Calculated properties

crystal  case  theory  remark  magnitude of the vacuum-level step across the film [eV]
isolated slab with 8 metal-atom layers built from bulk Fm-3m ZrO2 in the (110) orientation  surface loading of 2 H2O for every 36 Å² of each face  PBEsol on r²SCAN+rVV10 geometries  not checked against measurements; the film left that phase as it relaxed, and what it became depends on the search; sensitive to the arrangement of H  0.02
a free-standing (101) film of 5 cation layers cut from tetragonal (P42/nmc) HfO2  indexed on a 3.6 × 3.6 × 5.2 Å cell, with 3 HCl taken up on each face per 45 Å² cell  r²SCAN on r²SCAN+rVV10 geometries  not checked against measurements; it may have no barrier to the lower form; some molecules are loosely bound and turn easily; sensitive to the arrangement of H; only metastable  0.00